{"compound": "Ca1 Cu4 In1", "space_group": "F4̄3m, cubic", "system": "Ti_{Ca} defect, 1 out of 4", "method": "r2SCAN meta-GGA", "lattice parameter a [angstrom]": 7.112, "average distance from the impurity site to the 16 nearest atoms [angstrom]": 2.914, "change in cell volume per atom [%]": -3.079}
{"compound": "Ni1 Ru1 Sn2 Ta2", "space_group": "I4̄2d, tetragonal", "method": "HSE06 hybrid DFT", "lattice parameter a [angstrom]": 6.058, "lattice constant c [angstrom]": 12.08, "density ρ [g/cm^3]": 11.37, "mean NN distance [angstrom]": 2.592, "average distance d_avg from Ni to the 8 nearest atoms [angstrom]": 2.606}
{"compound": "As2 Be1 K2 Rb2", "system": "(112̄0) thin film, thickness: approx. 8 Å, indexing: ordered cell", "method": "GGA-PBEsol", "lattice parameter a [angstrom]": 9.461, "lattice constant b [angstrom]": 9.850, "mean NN distance [angstrom]": 2.754, "separation of the outermost nuclei along the surface normal [angstrom]": 6.003}
{"compound": "Rb2As2SSe3", "space_group": "P1", "method": "HSE06 hybrid DFT", "lattice parameter a [angstrom]": 6.723, "lattice constant b [angstrom]": 6.827, "lattice constant c [angstrom]": 7.050}
{"compound": "Se5 Ti1", "space_group": "Cmcm, orthorhombic", "system": "Bi_{Se} defect (3-fold site), 5% Bi substitution", "method": "r2SCAN+D3(BJ)", "lattice parameter a [angstrom]": 3.538, "lattice constant b [angstrom]": 13.55, "lattice constant c [angstrom]": 12.20, "average distance from the impurity site to the 3 nearest atoms [angstrom]": 2.853, "change in cell volume per atom [%]": 0.820}
{"compound": "In1 Sn3", "space_group": "I4/mmm, tetragonal", "method": "r2SCAN meta-GGA", "lattice parameter a [angstrom]": 4.701, "lattice constant c [angstrom]": 9.834}
{"compound": "In6 La1 Y1", "space_group": "P4/mmm, tetragonal", "method": "r2SCAN meta-GGA", "lattice parameter a [angstrom]": 4.694, "lattice constant c [angstrom]": 9.385}
{"compound": "F6 Hg1 Rh1", "space_group": "R3̄, rhombohedral", "method": "r2SCAN meta-GGA", "lattice parameter a [angstrom]": 5.147, "lattice constant c [angstrom]": 14.64, "measured": "a = 5.133 Å (LiSbF6 type)"}